Simulation summary

gaseous RuO2I2 (name: diiododioxoruthenium) was studied in G0W0@ωB97X-D3(BJ)//ωB97X-D3(BJ) (remark: not checked against measurements), where its binding energy of occupied level 7 (counted from the highest, with levels of like energy grouped) equals 12.6 eV, its binding energy of occupied level 8 (counted from the highest, with levels of like energy grouped) equals 14.0 eV, its binding energy of occupied level 9 (counted from the highest, with levels of like energy grouped) equals 14.1 eV, its binding energy of occupied level 10 (counted from the highest, with levels of like energy grouped) equals 15.7 eV, its binding energy of occupied level 11 (counted from the highest, with levels of like energy grouped) equals 16.0 eV and its binding energy of occupied level 12 (counted from the highest, with levels of like energy grouped) equals 16.4 eV.

Within r2SCAN+rVV10, an AbC CaB-derived SnSSe/SnSe2 bilayer with the upper SnSSe layer translated by 5/6 of the long diagonal, Se-Sn-S from the bottom (commensurate cell strained to a common lattice, A/B/C lettering from the lowest plane up, upper case for anions, AbC AbC at a shift of 1/3) (remark: not checked against measurements) is found to have an energy relative to AbC AbC stacking of 54.54 meV per unit cell, an interlayer spacing between the facing atomic planes of 3.604 Å and an electrostatic potential step (vacuum above minus below) of -297.1 mV.

Within r2SCAN with half a core hole, an O atom (of a hydroxyl; neighbours Ga at 1.93 Å (which has 4 O), Zn at 2.07 Å (4 O), Zn at 2.31 Å (5 O); H at 0.969 Å; 0.97 Å from the defect) at interstitial H (charge +1; as a hydroxyl; nearest metals Ga at 2.5 Å, Zn at 2.6 Å, Zn at 2.9 Å, Zn at 2.9 Å and Zn at 3.0 Å) in a-Ga-Zn-O (cation ratio Ga:Zn = 1:5) (remark: such values missed their lab check; a learned potential made the glass) is found to have a shift of the onset of the O K-edge absorption (relative to the same atom without the defect) of 2.47 eV and a shift of the centroid of the O K-edge absorption (relative to the same atom without the defect) of 1.44 eV.

Within r2SCAN+rVV10//rev-vdW-DF2, AlCl3(ads) → AlCl2(ads) + Cl(ads) on Al3Ti(110) (Al termination, Al precoverage 17.1 nm⁻²) (surface cell area 1.4 nm²) (remark: the same calculation in rev-vdW-DF2 missed its lab check on clean surfaces' barriers) is found to have an energy of the transition state relative to the gas-phase reactant of -1.10 eV and an energy of the transition state less that on the clean surface, both relative to the gas of 0.75 eV.

BAs (F-43m) ((111)[11-2] shear at a constant hydrostatic pressure of 8 GPa, other stress components relaxed, stress and strain relative to the hydrostatic state) was studied in HSE06 on r2SCAN geometries (remark: not checked against measurements; another distortion may set in much earlier), where its ideal shear strength (estimated at r2SCAN's peak strain) equals 24.2 GPa.

Within HSE06 (partly with r2SCAN force constants) + T-matrix and Boltzmann transport, substitutional Pd on the Ga site (Pd_Ga) in β-Ga2O3 (C2/m) (1×10²⁰ defects per cm³ on octahedral gallium sites, each of charge +1, ignoring scattering by free electrons and holes, mean over crystal directions) (remark: the same calculation in r2SCAN missed its lab check on dopants that give free carriers; the defect's scattering is probably a little low) is found to have a lattice thermal conductivity at 300 K (with only the defect's force-constant change) of 15.4 W/(m K).

A complex of substitutional Sr on the Hf site and the O vacancy (Sr_Hf–V_O) in ordered Hf0.5Zr0.5O2 (Pc) (polar orthorhombic polymorph, (001) planes occupied alternately by hafnium and zirconium, defect of net charge -2 at the oxygen position 2.04 to 2.13 Å from 2 Hf and 2.17 Å from 1 Zr) was studied in r²SCAN (remark: such values missed their lab check, which had only other elements; the frozen core may make Hf's shifts 10 to 20% too large), where its initial-state Hf 4f binding-energy shift from the perfect crystal (one atom 2.8 Å from the defect's centre) equals -0.47 eV.

an adsorbed Co monomer at a type-B step (triangular microfacet) on Mg(0001) was studied in transition-state theory on RPBE with r2SCAN+rVV10's prefactor (remark: the same calculation in r2SCAN+rVV10 missed its lab check on barriers; the adatom is metastable, as it's lower once it enters or rearranges the surface; only a scale, as the barrier is under 3 kT), where its rate per path of hopping on the terrace (25 °C) equals 8.9e+11 s⁻¹, its rate per path of hopping on the terrace (100 °C) equals 1.1e+12 s⁻¹, its rate per path of hopping on the terrace (250 °C) equals 1.3e+12 s⁻¹ and its rate per path of hopping on the terrace (400 °C) equals 1.5e+12 s⁻¹.